Simulation summary

| compound | space group | system | functional | remark | result |
|---|---|---|---|---|---|
| Ta3Al2C | P4132 | (001) surface, 8.8 Å film | PET-OMAD-S (machine-learned potential) | - | surface energy σ 2.93 J m⁻² |
| Cs2 H4 Pd1 (100) | P42/mnm, no. 136 | 15.3 Å thick film | hybrid DFT (HSE06) | - | surface energy σ 0.16 J m⁻² |
| D022 NbAl3 | I4/mmm | (100) surface, 9.6 Å film | hybrid DFT (HSE06) | - | electronic density of states near the Fermi level (within about 0.2 eV) 0.260 states/eV per atom |
| As1 Ca1 Zn1 (010) | C2/m, no. 12 | 6.3 Å thick film | DFT (LDA) | - | IP 3.71 eV |
| As1 Mg1 P1 Sn1 (010) | Cc, no. 9 | 4.2 Å thick film | hybrid DFT (HSE06) | - | surface energy σ 0.58 J m⁻² |
| Mg3 N2 | R-3c, no. 167 | - | SevenNet-0 (machine-learned potential) | - | V/N 12.2 Å³ per atom |
| C15 TiCo2 | - | Ge incorporated on the Ti sublattice, dopant: Ge, 25% | GAM | - | electronic density of states near the Fermi level (within about 0.4 eV) 1.521 states/eV per atom |
| Ca1 In2 Ni2 (110) | C2/m, no. 12 | 11.1 Å thick film | MS-PBEl | doubtful: it includes the strain energy of another functional's geometry | surface energy σ 1.02 J m⁻² |
| Al1 La4 Sb1 Se2 | P2/m, no. 10 | - | HSE12s | - | electronic density of states near the Fermi level (within about 0.4 eV) 0.389 states/eV per atom |
| Al5 As1 Se3 Te1 | Imm2, no. 44 | - | DFT-PBEsol | - | electronic density of states near the Fermi level (within about 0.4 eV) 0.335 states/eV per atom; Voigt–Reuss–Hill shear modulus 29.46 GPa; Hill Young's modulus EH 77.44 GPa; highest zone-center phonon frequency of the computed cell 275.9 cm-1; Poisson's ratio (Voigt–Reuss–Hill average) 0.314; longitudinal sound velocity vl (polycrystalline) 4.800 km/s |
| Ga2 Si1 Te1 | I-42d, no. 122 | - | hybrid DFT (HSE06) | - | formation energy per atom -0.21 eV/atom |
| Ag3 Ba1 In1 | - | (100)-oriented slab, thickness: approx. 8 Å | HSEsol+SOC | - | electronic density of states near the Fermi level (within about 0.2 eV) 0.530 states/eV per atom |
| ThSe | Pm-3m | (110) surface, 15.3 Å film | PET-MAD-S 1.6 (machine-learned potential) | - | surface energy σ 0.79 J m⁻² |
| ordered In0.5Ga0.5P0.5Sb0.5 | P3m1, no. 156 | - | DFT (r2SCAN) | - | a 4.242 angstrom; c-axis lattice parameter 6.986 angstrom |
| Ca1 Ga4 O7 | C2/c, no. 15 | Zn incorporated on the Ga sublattice (site 2 of 2), substituted fraction x = 1/8 | hybrid DFT (HSE06) | doubtful: it includes the strain energy of another functional's geometry | energy of substitution 4.00 eV |
| ordered GaP0.5As0.25Sb0.25 | P2221, no. 17 | Si incorporated on the As sublattice, substituted fraction x = 1/4 | hybrid DFT (HSE06) | - | calculated maximum gap around the Fermi energy 1.117 eV; calculated E_LUMO − E_HOMO 0.000 eV |
| Hf2Ti2Se7Te | Pm | sheet, 1 layer | DFT (LDA) | - | electronic density of states near the Fermi level (within about 0.2 eV) 0.287 states/eV per atom |
| Mo7 Nb2 Ta1 W1 | Cm, no. 8 | - | DFT-PBEsol | - | electronic density of states near the Fermi level (within about 0.4 eV) 0.522 states/eV per atom; TaNb2W8–TaNb2Mo8 mixing energy (C2/m endmembers as reference) -0.762 meV per atom |
| ordered In0.2Al0.8As0.5Sb0.5 | P1, no. 1 | Sn incorporated on the In sublattice (next to 3 As and 1 Sb), substituted fraction x = 1/4 | DFT-PBEsol | - | calculated maximum gap around the Fermi energy 0.461 eV; calculated E_LUMO − E_HOMO 0.000 eV |
| BaCuZn2 | R-3m | (11-20) surface, 4.3 Å film | WC | - | WF 2.40 eV |
| CuCdGaS3 | Cm | - | PET-OMat-S (machine-learned potential) | - | formation energy per atom -0.57 eV/atom |
| ordered Ga0.75Al0.25As0.75Sb0.25 (11-20) | R3m, no. 160 | 8.2 Å thick film | DFT (r2SCAN) | - | IP 5.15 eV |
| CsRbH2Cl4 | I422 | - | DFT (r2SCAN) | - | me* 0.44 m0 |
| TiTa2Nb2 | C2/m | (100) surface, 13.4 Å film | r2SCAN+SOC | - | WF 3.89 eV |
| ordered GeS0.5Te0.5 (100) | P21/m, no. 11 | 5.8 Å thick film | DFT (r2SCAN) | doubtful: the cell's symmetry or starting geometry may have kept it from a lower structure | IP 4.47 eV |
| Cd1 Zr1 (110) | P4/nmm, no. 129 | 8.7 Å thick film | hybrid DFT (HSE06) | doubtful: it includes the strain energy of another functional's geometry | surface energy σ 1.39 J m⁻² |
| Mg1 Nb1 Pd6 | P4/mmm, no. 123 | neutral Mg vacancy, 32-atom supercell, referenced to the pure elements | BEEF-vdW | doubtful: it includes the strain energy of another functional's geometry | formation energy E_f 2.99 eV |
| Br2 Cl4 K2 Mn1 | I4/mmm, no. 139 | In incorporated on the Mn sublattice, substituted fraction x = 1/4 | r2SCAN+rVV10 | doubtful: the moment doesn't fit the electron count, so bands are partly filled on this k-mesh | net spin magnetisation per cell 9.326 Bohr magnetons; largest atomic spin magnetic moment 3.050 Bohr magnetons |
| C1 N4 Nb3 V2 | P3m1, no. 156 | Ta incorporated on the Nb sublattice (site 1 of 3), substituted fraction x = 1/12 | N12 | doubtful: it includes the strain energy of another functional's geometry | energy of substitution -0.01 eV |
| ordered In0.875Ga0.125As0.125Sb0.875 | Cm, no. 8 | neutral Sb vacancy (site 6 of 7), 48-atom supercell, referenced to the pure elements | MACE-MPA-0 (machine-learned potential) | - | formation energy E_f 1.94 eV |
| Ca1 F3 Rb1 | P4/mbm, no. 127 | - | PET-MAD-S 1.6 (machine-learned potential) | - | lowest Γ-point phonon frequency excluding acoustic modes (imaginary reported as negative) 56.01 cm-1 |
| Cl2 Si1 Sr3 (100) | Immm, no. 71 | 12.2 Å thick film | TM | doubtful: it includes the strain energy of another functional's geometry | surface energy σ 0.51 J m⁻² |